First-principles data

formula  space group  case  functional  remark  result
β-Si3N4  P6_3/m  Mg-Si pair (Mg_{Si}–Si_{N}), on N bonded to 3 Si at 1.74 Å on average, magnetization 1 μB per cell at charge +2 and 0 μB per cell at charge +1, not the lowest-energy form at charge +1  r2SCAN  it has rearranged away from the named sites  generalised configuration coordinate offset ΔQ between the +2 and +1 charge states 2.53 amu^½ Å; maximum displacement of any atom between the q = +2 and q = +1 geometries 0.26 Å
orthorhombic Sb2Se3  Pnma  interstitial Al atom  HSE06  a lower state may be missing; this method missed its lab check  (3+/+) level relative to the valence band maximum 0.74 eV; (3+/+) level's depth below the conduction band minimum 0.70 eV
clean (110) face of GaP  -  reaction N (adatom) + P (top layer) → N (top layer) + P (adatom) (incorporation of an adatom), 1.25 nm² supercell  HSE06-D3(BJ)//r²SCAN+rVV10  not checked against measurements; includes a rearrangement of the surface  E_incorp (negative if energetically favourable) -0.22 eV
HfO2  Pca2_1  C-F pair (C_{O}–F_{O}), charge +2, spin 1/2, on the O site with 3 Hf at a mean 2.10 Å and the O site with 3 Hf at a mean 2.10 Å, about C1 symmetry, nucleus: O with 4 Hf at 2.12 to 2.23 Å, 4.61 Å from the atom with the most spin  r²SCAN on HSE06 geometries  the electron may be partly the host's own; in a test radical the isotropic part was over 25% off the all-electron value  Fermi contact hyperfine coupling a_iso of ¹⁷O -7.95 MHz; uniaxial hyperfine constant b of the oxygen-17 nucleus (A∥ = a + 2b) -1.60 MHz
the reaction Ni(tmeda)Cl2* → Ni(tmeda)Cl* + Cl* on Ni/Si-terminated NiSi(111) precovered with 3.9 I per nm²  -  1.54 nm² cell, tmeda: tetramethylethylenediamine  optB88-vdW//rev-vdW-DF2  the same calculation in rev-vdW-DF2 missed its lab check on clean surfaces' barriers; it binds differently on the clean surface  ΔΔE_TS (covered − clean, each vs. gas phase) 0.79 eV
aqueous oxidation of the Ge-Si bond of Ge(OH)-Si at a corner of a ten-atom cage cut from silicon and capped with H, as on a (111) face, with Si elsewhere (a cluster model of SiGe) by H2O2  -  3 additional explicit water molecules, 1 M etchant, stepwise oxidation  LC-ωPBE-D3(BJ)/SMD//B3LYP-D4  this method missed its lab check; the change with temperature is unreliable; ωB97M-V's barriers for Ge and SiGe are far above those from measured etch rates  per-bond log10 TST rate (rate in s⁻¹) for 1 M etchant at T = 80 °C -6.6
MoO2Cl2* → MoO2Cl* + Cl* on Mo(321) already carrying 7.2 × 10¹⁴ CH3/cm²  -  supercell area of 1.11 nm²  harmonic transition-state theory on RPBE//rev-vdW-DF2  the barrier may be too high, as the path starts above the reactants' lowest state; the layer rearranges into a higher form than its reference, and a lower one may exist; the search may have missed a lower arrangement of the layer; no saddle was found on the path; may be too fast, as any rise to the separated fragments isn't counted  base-10 logarithm of the reaction probability per incident gas molecule at 300 °C, if not blocked by the layer -3.3
TaF* → Ta* + F* on Si-terminated TaSi2(10-12) with 2.6 SiCl/nm² precoverage  -  supercell area of 1.53 nm²  harmonic transition-state theory on r²SCAN+rVV10//rev-vdW-DF2  the same calculation in rev-vdW-DF2 missed its lab check on clean surfaces' barriers  log10(k_f/s⁻¹) at 200 °C -5.9; log10(k_f/s⁻¹) at 300 °C -2.7; log10(k_f/s⁻¹) at 400 °C -0.5; log10 of the reverse rate constant in s⁻¹ at 300 °C, per site at unit coverages 10.8
ScAl  Pm-3m  freestanding 4.06 nm (110) film, 17 atomic layers thick, [1-10] transport direction, T = 300 K  r2SCAN  not checked against measurements  width-normalized ballistic conductance at ΔE_F = -0.2 eV 19.2 G₀/nm; width-normalized ballistic conductance at ΔE_F = -0.1 eV 18.7 G₀/nm; width-normalized ballistic conductance at ΔE_F = +0.1 eV 18.9 G₀/nm; width-normalized ballistic conductance at ΔE_F = +0.2 eV 20.7 G₀/nm
(-111)-oriented monoclinic ZrO2 after surface hydroxylation (4.5 × 10¹⁴ OH/cm² in bridging sites)  -  C atom (bonded to H, 2 C and Zr; one of 2 alike) of intact adsorbed ZrCp(NMe2)3, surface concentration Γ = 0.75 nm⁻²  r²SCAN on r²SCAN+rVV10 geometries  partly dissociated, with a bond stretched by over 18%; a bond of the surface opens  Bader effective charge of carbon in the ground state -0.18 e; Bader charge on C in the core-hole state, including the charge of the hole -1.27 e; Bader electron gain ΔN of the adsorbate in response to core ionization (overestimates the transferred charge) 0.15
O vacancy near the Al2O3/In-terminated InAs(001) interface  -  1.8 Å into the amorphous Al2O3 from interface 2, the lower cation-terminated (001) face of InAs against Al2O3, at a site bonded to 3 Al  HSE06  one site in one model; shallow levels aren't counted; the defect moves or rebonds away from this site; a lower structure may be missing  defect charge q stable over the whole InAs bandgap 2 e
(100)-oriented orthorhombic Hf0.5Zr0.5O2 on amorphous SiO2  -  O atom (bonded to 1 O at 1.46 Å, 2 Hf at 2.10 to 2.29 Å and 1 Zr at 2.21 Å; 2.5 Å from the defect's centre; 2.1 Å into the orthorhombic Hf0.5Zr0.5O2 from the interface) at an O vacancy with added 2 F (charge +2; 0.3 Å into the orthorhombic Hf0.5Zr0.5O2 from the interface) in a stack  HSE06 ΔSCF  atoms' shifts narrowly missed their lab check; one small model of the interface; the alloy is an ordered stand-in; the defect has rebonded away from its first site  oxygen 1s binding-energy shift relative to the mean line inside defect-free orthorhombic Hf0.5Zr0.5O2 3.38 eV
InP  -  Be-P pair (Be_{In}–P_{In}), charge +1, Cs symmetry, atom: the defect's Be, with 4 P as neighbours  r2SCAN  further local modes may be missing; the cell may be too small  single-atom spring constant k_max along the stiffest direction with all other atoms clamped 7.38 eV/Å²; second-largest eigenvalue of the single-atom Hessian (all other atoms frozen) 6.05 eV/Å²; minimum principal value of the onsite force-constant tensor Φ_ii (all other atoms clamped) 2.27 eV/Å²
gas-phase reaction IrHF2 → IrF + HF  -  -  transition-state theory on CCSD(T)//PBE0-D3(BJ)  not checked against measurements; the saddle lies below the separated products; spin-orbit coupling is treated only roughly; the program warned about an electronic state  log10 k∞ (s⁻¹) at 200 °C -5.9; log10 k∞ (s⁻¹) at 300 °C -2.0; log10 k∞ (s⁻¹) at 400 °C 0.7
a shorted capacitor of polar (Pca21) HfO2 (001) between W(110) electrodes  -  8 cation planes thick, bcc W strained to fit the film, abrupt single-domain model, polarization counted from cubic fluorite, with 1/2 N added for each outermost cation at its top interface  RPBE on r²SCAN+rVV10 geometries  not checked against measurements  ferroelectric modulation of the two-interface mean electron barrier (P↑ minus P↓) -0.25 eV; excess energy of the P↑ state over the P↓ state 0.07 J m⁻²
amorphous SiO2 of ordinary density, built by bond switching  -  one Cl2 molecule, at one cell's bottleneck, in a ring of 8 Si and 8 O atoms, centred 2.08 Å from the nearest atom of the undisturbed glass, closest contact Cl to O 2.68 Å  rev-vdW-DF2 on r²SCAN+rVV10 geometries  not checked against measurements; the glass is a bond-switching model  permeation barrier (highest point on the lowest-barrier path through the glass, relative to the free gas) 1.61 eV; E_a for diffusion (highest transition state on the easiest route through the glass vs. the most stable site) 2.01 eV
(111) face of bare silver  -  ordered monolayer of the phosphonic acid C6H6F9O3P (R-PO(OH)2 → RPO3H* + ½ H2, R = 1H,1H,2H,2H-perfluorohexyl), 1-molecule cell, 2.78 molecules/nm²  BEEF-vdW on rev-vdW-DF2 geometries  not checked against measurements  ΔE_rxn per molecule (vs uncoated surface + gas, negative if favourable) -1.23 eV; surface work function prior to functionalisation 4.65 eV
N_O near the a-Al2O3/a-InGaZn4O7 interface  -  distance to interface 1 = 6.4 Å, in a-InGaZn4O7, nearest neighbors 1 × Ga, 1 × In, 2 × Zn  HSE06  one site in one model  integrated spin density in charge state +1 0.00 μB; shortest bond length of the N atom, to O, charge state +1 1.454 Å; net atomic charge on the N atom from IAO population analysis, charge state +1 -0.56 e
Dy2O3  Ia-3  Ta on Dy's site, on the 24d site with 6 O neighbours at a mean 2.28 Å, with the pure elements as reservoirs  rev-vdW-DF2 with HSE06 band edges  the guest's 4f shell is frozen; not checked against measurements  energy of defect formation with the Fermi level at the gap centre 0.89 eV
Ru2Al3  I4/mmm  He migration by the interstitial mechanism, in the fastest direction, within the (001) plane, under 1 bar of He, as if the solution stayed dilute and no compound formed  r²SCAN+rVV10 + harmonic transition-state theory on rescaled r²SCAN geometries and vibrations  not checked against measurements; reaching this path from the most stable site may cost more  log10 permeability in atoms/(m·s) at 100 °C -48.7; log10 permeability in atoms/(m·s) at 400 °C -19.8; log10 permeability in atoms/(m·s) at 800 °C -6.4
m-ZrO2 (001) slab in vacuum (P21/c, 6 cation layers)  -  2×1 cell with bare faces: 1 Si substituted for Zr, 54 Å² cell, dopant layer = 2nd cation layer from the surface  one-shot HSE06 on r²SCAN+rVV10 orbitals and geometries  the same calculation in r2SCAN+rVV10 missed its lab check; the doped film is only metastable with the dopants in the middle  energy of segregation from the middle of the slab (negative if exothermic) -0.572 eV per Si
NaCl-type Zn0.67Mg0.33O with Sc on 4.17% of cation sites, compensated by 2.08% cation-site vacancies  -  cell and ions relaxed to zero stress, single Zn29Mg16Sc2O48 SQS cell  r2SCAN  not checked against measurements  cell parameter a 4.255 Å
hydroxylated wurtzite ZnO(0001), with 5.6 bridging OH per nm²  -  etch step *Zn + *OH + HF(g) + H2O(g) → *Zn-F + H2O(g) + H2O(g) (HF turning OH into H2O, with H2O as the proton's relay), 1.08 nm² cell  rev-vdW-DF2//r²SCAN+rVV10  not checked against measurements; a better way to the gas may need less; a higher saddle may lie on the way; other bonds change too; the polar slab has an unscreened field; the saddle covers only a later part of the step  overall activation barrier including desorption (largest uphill energy difference from any state to a later one) 2.37 eV
H-terminated Ge(111) (one H per surface Ge atom)  -  etch step (*Ge)GeBr3 → *GeBr + GeBr2(g) (GeBr2 leaving), cell area 1.25 nm²  r²SCAN+rVV10  this method missed its lab check on desorption  reaction energy ΔE with the products at infinite separation 1.06 eV
Lu2Ni2In  Cmmm  with the a axis shorter than b  r²SCAN with spin–orbit coupling  not checked against measurements  e-ph coupling constant 0.269; a-axis transport EPC constant 0.278; transport e-ph coupling strength in the b direction, λ_tr,b 0.254; transport electron-phonon coupling constant λ_tr along c 0.319; Allen-Dynes logarithmic average phonon frequency 12.4 meV
amorphous Ga2O3  -  reaction Ga-O + HF → Ga-F + H-O of one molecule with one Ga-O bond, at one 1.78 Å bond picked for a low product, with the attacked Ga bonded to 4 O, and the leaving O to 2 Ga at an angle of 140° to the bond  r²SCAN+rVV10  a learned potential made the glass; other bonds change too; the molecule falls apart with no barrier; the attacked bond doesn't fully break  ZPE(products) − ZPE(free reactant molecule) − ZPE(empty glass) 0.12 eV
a-InGaZnO (In:Ga:Zn = 2:1:1)  -  In atom (bonded to 5 O and 1 H; to 6 O without the defect; 1.91 Å from the defect) at interstitial H (charge -1; as H on metal; nearest metals In at 1.8 Å, In at 1.9 Å, Zn at 2.7 Å, Zn at 3.0 Å and In at 3.2 Å)  HSE06 on r²SCAN geometries  such values missed their lab check, which had only other elements; a learned potential made the glass; usually not the lowest form at this charge  C_Q (e²qQ/h) of ¹¹⁵In -150 MHz
clean AlAs(001)-c(4×4)β  -  reaction Sb2(g) → Sb2* (adsorption of a growth species), 1.28 nm² cell  RPBE//r²SCAN+rVV10  not checked against measurements; a bond of the slab itself opens; includes a rearrangement of the surface  adsorption energy, negative when bound -0.84 eV
amorphous SiC:H dielectric whose H atomic fraction is 42% (represented by Si40C44H60)  -  reaction Si-Si + CH3OH → Si-OCH3 + H-Si of one molecule with one Si-Si bond, attack on Si bonded to 3 C and 1 Si at one representative 2.47 Å bond, displacing Si bonded to 3 C and 1 Si at 94°, 119° and 126° to the breaking bond  r²SCAN+rVV10  barely checked against measurements; the glass is a bond-switching model; probably about 0.2 eV too low, to judge by coupled cluster on molecules  transition-state energy relative to the gas-phase molecule and pristine glass 2.86 eV; barrier height from the molecule's lowest-energy configuration adjacent to the bond 0.91 eV
vapor-phase conversion of InCl3 to In(N(CH3)2)Cl2 by protonolysis with HN(CH3)2 (byproduct HCl)  -  -  collision-limit rate theory on ωB97M-V//ωB97X-D3(BJ)  this method missed its lab check on rates; no saddle was found, and the real rate may be far lower; the pair may be trapped as a complex  log10 of an upper limit on the rate constant (cm³ molecule⁻¹ s⁻¹) at 100 °C in the high-pressure limit -22.3; log10 of an upper limit on the rate constant (cm³ molecule⁻¹ s⁻¹) at 200 °C in the high-pressure limit -19.8; log10 of an upper limit on the rate constant (cm³ molecule⁻¹ s⁻¹) at 300 °C in the high-pressure limit -18.1; log10 of an upper limit on the rate constant (cm³ molecule⁻¹ s⁻¹) at 400 °C in the high-pressure limit -16.9
GaAs  -  C-vacancy pair (C_{As}–V_{Ga}), spin state with total moment 2 μB for defect charge -2 and 1 μB for defect charge -3  HSE06  the pair isn't bound at some charges; such values missed their lab check  reorganisation energy λ for q = -2, starting at the q = -3 equilibrium geometry 0.14 eV; electron–phonon coupling strength (Huang–Rhys factor) in charge state -2, from the geometry of charge state -3 11; effective vibrational energy ħΩ of the charge -2 state along the -2/-3 configuration coordinate 11 meV; reorganisation energy λ for q = -3, starting at the q = -2 equilibrium geometry 0.23 eV; electron–phonon coupling strength (Huang–Rhys factor) in charge state -3, from the geometry of charge state -2 16; effective vibrational energy ħΩ of the charge -3 state along the -2/-3 configuration coordinate 13 meV
amorphous AlF3  -  ligand transfer F* + BCl3 → Cl* + BFCl2, which hands Cl to a top Al atom (originally bonded to 5 F), 1.39 nm² cell  rev-vdW-DF2//r²SCAN+rVV10  r2SCAN+rVV10 missed its lab check on barriers; one site of one small amorphous model; the barrier may be largely the molecule's release from another site  reaction barrier with respect to the adsorbed reactant 0.57 eV; transition-state energy relative to the separated reactants -0.01 eV; barrier for the reverse step, starting from the adsorbed products 0.75 eV; maximum energy climb along the path through desorption, from any state to a later one 0.57 eV